DFT results

Crystal	Symmetry	System	Theory	Remark	Conduction band minimum below the vacuum level [eV]
Y2ScAlO6	P21/c	(010) surface, 11.1 Å film	DFT (PBEsol)	-	2.49
ordered K0.6Na0.4I (010) surface	Immm	film 10.3 angstroms in thickness	hybrid DFT (HSE06)	-	1.59
InAlBP3 (11-20) surface	P3m1	film 5.6 angstroms in thickness	DFT (r2SCAN)	-	4.31
Mg2NF (001) surface	I4_1/amd	film 5.0 angstroms in thickness	DFT (r2SCAN)	-	2.06
Eu2CN2Cl2	C2/m	(100) surface, 9.4 Å film	DFT (PBEsol)	-	1.53
K2NaRhF6 (potassium sodium rhodium fluoride)	Fm-3m	(110) facet, film 5.9 angstroms in thickness	hybrid DFT (HSE06)	-	2.12
La3AuS6 (lanthanum gold sulfide)	P-1	(110) facet, film 3.6 angstroms in thickness	PBEsol+D3	-	4.28
Li2CaBr4	C2/m	(110) surface, 12.1 Å film	DFT (r2SCAN)	-	2.12
NpAsS (100) surface	P4/nmm	film 3.8 angstroms in thickness	hybrid DFT (HSE06)	doubtful	4.75
UPAs (100) surface	P4/nmm	film 3.8 angstroms in thickness	hybrid DFT (HSE06)	doubtful: a missing or small moment may come from starting with too little spin, or none	4.76
Sr2MgBi2	Cmc21	(100) surface, 9.7 Å film	DFT (PBEsol)	-	3.36
CsAlSe2	C2/c	(001) surface, 11.1 Å film	DFT (r2SCAN)	-	2.32